DFT results

1. cubic Hg₂Nb₂O₇ (space group Fd3̄m, no. 227): DFT-PBE theoretical min. direct gap 1.078 eV
2. hexagonal InBiS₂ (space group P6̄m2, no. 187): r²SCAN+SOC V/N 28.8 Å³/atom